Calculated properties

Cs₂PdSe₂ [No. 71], at the lattice parameters of Cs₂PdS₂ by DFT-PBEsol (remark: without LO-TO splitting) => ω_max(Γ) 260 cm⁻¹
rock-salt TiN [Fm-3m], +1% biaxial strain in the (111) plane by DFT-PBEsol (remark: without LO-TO splitting) => ω_max(Γ) 524 cm⁻¹
AlAs₄NSb₄ [No. 82], at the lattice parameters of Sb₄GaNAs₄ by MACE-MPA-0 (machine-learned potential) (remark: doubtful: it relaxed to a cell whose proportions differ from the given one's by over 8%; without LO-TO splitting) => ω_max(Γ) 311 cm⁻¹
BGaNP [No. 156], pressurized to 4 GPa by DFT-r2SCAN (remark: without LO-TO splitting) => ω_max(Γ) 891 cm⁻¹
In₂Ni [No. 140] by DFT-PBEsol (remark: without LO-TO splitting) => ω_max(Γ) 207 cm⁻¹
CdMgS₃Sn [No. 156], +1% biaxial strain in (112̄0), no Poisson relaxation by DFT-r2SCAN (remark: without LO-TO splitting) => ω_max(Γ) 291 cm⁻¹
In₂Pd [No. 166], at the lattice parameters of AgIn₂ by PET-MAD-S 1.6 (machine-learned potential) (remark: doubtful: it relaxed to a cell whose proportions differ from the given one's by over 8%; without LO-TO splitting) => ω_max(Γ) 130 cm⁻¹
CeCoGe₃ [No. 107], -0.5% [100] uniaxial strain by PET-OMat-S (machine-learned potential) (remark: without LO-TO splitting) => ω_max(Γ) 297 cm⁻¹
CuLaNiP₂ [No. 119] by DFT-HSE06 (remark: doubtful: it relaxed to a cell whose proportions differ from the given one's by over 8%; without LO-TO splitting) => ω_max(Γ) 353 cm⁻¹
Ga₂LaSc [No. 123], -0.5% [001] uniaxial strain by PET-MAD-S 1.6 (machine-learned potential) (remark: without LO-TO splitting) => ω_max(Γ) 188 cm⁻¹
AgF₄Y [No. 123] by PET-MAD-S 1.6 (machine-learned potential) (remark: without LO-TO splitting) => ω_max(Γ) 415 cm⁻¹
ordered CdS₀.₂₅Se₀.₇₅ [No. 6], (001) in-plane biaxial strain of +0.8% by DFT-r2SCAN (remark: without LO-TO splitting) => ω_max(Γ) 258 cm⁻¹
ordered Sn₀.₂₅Si₀.₇₅ [No. 44], -0.8% [001] uniaxial strain by DFT-r2SCAN (remark: without LO-TO splitting) => ω_max(Γ) 470 cm⁻¹
Br₅Cs₂ITi [No. 107], (110) in-plane biaxial strain of -0.5% by DFT-r2SCAN (remark: without LO-TO splitting) => ω_max(Γ) 253 cm⁻¹
InLuNi₄ [No. 216] by DFT-PBEsol (remark: without LO-TO splitting) => ω_max(Γ) 322 cm⁻¹
AuLaSe₂ [No. 12], (001) in-plane biaxial strain of -1% by DFT-r2SCAN (remark: without LO-TO splitting) => ω_max(Γ) 233 cm⁻¹
AgBi₄Ni [No. 123] by MACE-MPA-0 (machine-learned potential) (remark: without LO-TO splitting) => ω_max(Γ) 105 cm⁻¹
Au₂RhSc [No. 123], -3% [110] uniaxial strain by DFT-r2SCAN (remark: without LO-TO splitting) => ω_max(Γ) 224 cm⁻¹
ScHfRh2 [Fm-3m] by DFT-PBEsol (remark: without LO-TO splitting) => ω_max(Γ) 240 cm⁻¹
ordered PtS₁.₅Te₀.₅ [No. 156] by BEEF-vdW (remark: doubtful: it relaxed to a cell whose proportions differ from the given one's by over 8%; without LO-TO splitting) => ω_max(Γ) 310 cm⁻¹
YRhCoP2 [I-4m2] by DFT-PBEsol (remark: not the ground state; without LO-TO splitting) => ω_max(Γ) 411 cm⁻¹
In3GaAsBi3 [R3m] by DFT-PBEsol (remark: without LO-TO splitting) => ω_max(Γ) 194 cm⁻¹
Al₂InP₃ [No. 119] by DFT-PBEsol (remark: without LO-TO splitting) => ω_max(Γ) 428 cm⁻¹
ordered GaP₀.₂₅As₀.₅Sb₀.₂₅ [No. 160] by DFT-r2SCAN (remark: without LO-TO splitting) => ω_max(Γ) 360 cm⁻¹